Simulation summary

1. Pd₂HfMg₂ [#65]: DFT (r2SCAN) Im ε_inter at ħω = 0.5 eV 51, Im ε_inter at ħω = 0.75 eV 36, Im ε_inter at ħω = 1 eV 27, Im ε_inter at ħω = 1.25 eV 20, Im ε_inter at ħω = 1.5 eV 15, Im ε_inter at ħω = 2 eV 8.5
2. ZrCuKCl₆ [#163]: r²SCAN+rVV10 Cu quadrupolar coupling magnitude 6.36 MHz, position of the highest-frequency peak in the copper NQR spectrum 3.18 MHz, V_zz(Zr) -0.54 ×10²¹ V/m², Zr-site field-gradient asymmetry parameter 0.00, Zr quadrupolar coupling magnitude 2.31 MHz, position of the highest-frequency peak in the zirconium NQR spectrum 0.693 MHz
3. GaPd₈As₂ [#71]: DFT (r2SCAN) absorption cross section per unit volume of a small sphere in water from 400 to 700 nm 17 μm²/μm³, absorption cross section per unit volume of a small sphere in water from 700 to 1350 nm 4.5 μm²/μm³
4. Zn₂Ag [#12]: DFT (r2SCAN) elastic constant C44 37.1 GPa, elastic constant C55 37.7 GPa, elastic constant C66 41.4 GPa, elastic constant C15 -10.6 GPa, elastic constant C25 0.5 GPa, elastic constant C35 -5.6 GPa